Simulation summary

compound  case  theory  remark  result
reactant complex of the gas-phase abstraction Rh(C2H4)2(acac) + Cl → Rh(CH3C(O)CHC(CH2)O)(C2H4)2 + HCl  doublet; acac: acetylacetonate  ωB97X-D3(BJ)  -  C-H distance (bond that the reaction breaks) 1.10 Å; C-H Mayer bond order (bond that the reaction breaks) 0.95; Cl-H distance (bond that the reaction forms) 4.32 Å; Cl-H Mayer bond order (bond that the reaction forms) 0.00
amorphous In-Zn oxide (In:Zn = 1:5)  Zn atom (bonded to 4 O; 3.28 Å from the defect) at an O vacancy holding two H (charge +2; as one H on metal and a hydroxyl; the missing O was bonded to 2 In and 2 Zn; nearest metals Zn at 1.9 Å, Zn at 1.9 Å, In at 2.6 Å, In at 2.9 Å and Zn at 3.3 Å)  LAK on r²SCAN geometries  such values missed their lab check; a learned potential made the glass  quadrupole coupling C_Q of ⁶⁷Zn 15.0 MHz